Computed values

compound & space group & case & functional & result & experiment \\
\hline
tetragonal Nb$_2$O$_6$Ta & P4$_2$/mnm, No. 136 & - & HSE06 & calculated lowest direct bandgap 0.75 eV; theoretical density 7.21 g/cc; E$_{compound}$ − E$_{competing}$ phases 49 meV/atom & - \\
monoclinic N$_3$Na$_3$Tc & P2$_1$/c, No. 14 & - & an optimally tuned hybrid with spin-orbit coupling & calculated E$_{gap}$ 3.10 eV & - \\
Pd4Pt4Cd & I4/mmm & (301) surface & r2SCAN & workfunction 5.25 eV & - \\
PdHf23N12 & Pmm2 & no spin & r2SCAN & calculated E$_{gap}$ 0.00 eV & - \\
trigonal In$_2$Pt$_2$Sc & P$\bar{3}$m1, No. 164 & - & r2SCAN & enthalpy of formation -0.91 eV per atom & - \\
orthorhombic barium metatantalate & Pmma, No. 51 & - & HSE06 & calculated E$_{gap}$ 4.08 eV & BaTa2O6 (orthorhombic): band gap = 4.1 eV \\
tetragonal Ag$_2$Lu & I4/mmm, No. 139 & (110) face & r2SCAN & surface formation energy 1.15 J m⁻² & - \\
SmZn12 & I4/mmm & (001) surface & r2SCAN & workfunction 4.09 eV & - \\
monoclinic O$_8$Ta$_2$Zn$_3$ & C2/c, No. 15 & - & r2SCAN & bulk elastic modulus 132 GPa & - \\
orthorhombic AlLa$_3$O$_6$ & Cmc2$_1$, No. 36 & - & r²SCAN+rVV10 & volume 15.4 A^3/atom & - \\
trigonal FeS$_6$Ta$_2$ & P$\bar{3}$1m, No. 162 & - & r²SCAN+rVV10 & enthalpy of formation -0.94 eV per atom & - \\
monoclinic AgLi$_{23}$Nb$_8$O$_{32}$ & Cm, No. 8 & - & HSE06 & volume 9.5 A^3/atom & - \\
I6LiRb2Y & Fm-3m & - & r2SCAN & theoretical density 4.01 g/cc; E$_{compound}$ − E$_{competing}$ phases 30 meV/atom; cohesive energy 3.08 eV per atom & - \\
orthorhombic CaF$_7$HfTl & Cmcm, No. 63 & - & a fit to the RPA's screening (on r²SCAN's bands) & inverse screening length 1.35 Å⁻¹ & - \\
rhombohedral C$_2$TaZr & R$\bar{3}$m, No. 166 & - & r²SCAN, quasi-harmonic to first order & mean linear thermal expansion coefficient at 300 K from r2SCAN 5.8 10⁻⁶/K; mean linear CTE (300–1000 K, r2SCAN) 6.9 10⁻⁶/K; r2SCAN Grüneisen parameter γ at 300 K 1.87; r2SCAN thermal pressure coefficient at 300 K 4.87 MPa/K & - \\
trigonal zirconium tungstate & P$\bar{3}$m1, No. 164 & scheme: MBD-FI, parts: layers & HSE06+MBD-FI & exfoliation energy at the HSE06+MBD-FI level 28.7 meV/Å^2 & - \\
BiIn3Te4 & I4/mmm & interstitial H & r²SCAN+rVV10 & interstitial hydrogen binding energy -0.95 eV; ΔV on adding one H atom 10.6 Å³; net cell magnetic moment change ΔM for one added H atom 0.00 μ_B & - \\
CaGeN2 & I-42d & - & HSE06 & volume 13.2 A^3/atom & - \\
InPO4 & Pnma & - & HSE06 & calculated E$_{gap}$ 4.88 eV & InPO4 (orthorhombic, Cmcm): band gap = 4.5 eV \\
tetragonal Ag$_2$SiTe$_4$Zn & I$\bar{4}$, No. 82 & - & r²SCAN with spin-orbit coupling & overall weight of one spin axis in the VB-edge spin texture with the r2SCAN meta-GGA 50 %; CB-edge spin splitting Δ$_c$ from r2SCAN 0.000 meV; linear-in-k spin-splitting parameter of the conduction band edge from r²SCAN 0.05 eV Å; Rashba contribution to the spin texture at the conduction band edge (r2SCAN) 0.00 %; valence-band-edge valley splitting calculated with r²SCAN 0.000 meV & - \\
monoclinic Al$_4$GdNd$_3$O$_{12}$ & Pm, No. 6 & neutral O vacancy (V$_{\mathrm{O}}$), O-rich growth conditions & r2SCAN & formation energy 6.84 eV & - \\
triclinic O$_{16}$PtZr$_7$ & P1, No. 1 & - & r2SCAN & calculated E$_{gap}$ 2.58 eV & - \\
YNiO3 & P21/c & - & r²SCAN+U & theoretical density 6.13 g/cc; E$_{compound}$ − E$_{competing}$ phases -18 meV/atom & - \\
rhombohedral CrI$_6$Nb & R3, No. 146 & neutral Nb vacancy (V$_{\mathrm{Nb}}$), Nb-rich growth conditions & r2SCAN & formation energy 2.92 eV & - \\